DFT results

crystal  space group  system  functional  remark  distance from the K atom to its nearest neighbour, O (charge -1) [Å]  displacement of the K atom from the lattice site (charge -1) [Å]  distance from the K atom to its nearest neighbour, O (charge -2) [Å]  displacement of the K atom from the lattice site (charge -2) [Å]  distance from the K atom to its nearest neighbour, O (charge -3) [Å]  displacement of the K atom from the lattice site (charge -3) [Å]
HfO2  P42/nmc  K on Hf's site  DFT (r2SCAN)  this charge state isn't settled  2.29  0.30  2.44  0.06  2.45  0.00